Calculated properties

We ran r²SCAN+rVV10 shifted to the HSE06 gap on hexagonal KPPb (space group P63mc) and found that its ordinary refractive index at 589 nm is 4.19 and its refractive index nc at 589 nm is 2.93.
We ran r²SCAN+rVV10 shifted to the HSE06 gap on monoclinic MgP6Pa2Sr3 (space group C2/m) and found that its n(589 nm) nearly ⊥ ab is 3.77, its refractive index along the b axis at 589 nm is 4.25 and its principal refractive index at 589 nm (6° from a) is 4.25.
When rhombohedral C21H30CuF6Sb (space group R3) is calculated with r²SCAN+rVV10 shifted to the HSE06 gap, the ordinary refractive index at 589 nm is 1.74 and the refractive index nc at 589 nm is 1.63.
When triclinic Bi2Cl7Li (space group P-1) is calculated with r²SCAN shifted to the HSE06 gap with spin–orbit coupling, the principal refractive index at 589 nm (29° from a) is 2.15, the refractive index n for 589 nm light polarised at 41° to the c axis is 2.19 and the index of refraction at 14° to the b-axis for a wavelength of 589 nm is 2.23.
When monoclinic N3PZr (space group C2/c) is calculated with r²SCAN shifted to the HSE06 gap, the principal refractive index at 589 nm (26° from a) is 2.48, the refractive index along the b axis at 589 nm is 2.51 and the refractive index n for 589 nm light polarised at 41° to the c axis is 2.68.
When Tl2CeAg2S4 (space group C2/m) is calculated with r²SCAN+rVV10 shifted to the HSE06 gap, the refractive index along the b axis at 589 nm is 3.22, the refractive index n for 589 nm light polarised at 7° to the c axis is 3.23 and the refractive index at 589 nm nearly normal to the bc plane is 3.57.
When Fr3H2F (space group Immm) is calculated with r²SCAN+rVV10 shifted to the HSE06 gap, the refractive index na at 589 nm is 1.79, the refractive index along the b axis at 589 nm is 1.81 and the refractive index nc at 589 nm is 1.80.
We ran r²SCAN+rVV10 shifted to the HSE06 gap on triclinic Zn(IO3)2·2H2O (space group P-1) and found that its principal refractive index at 589 nm (15° from a) is 1.80, its n(589 nm) nearly ⊥ ab is 1.98 and its index of refraction at 9° to the b-axis for a wavelength of 589 nm is 2.02.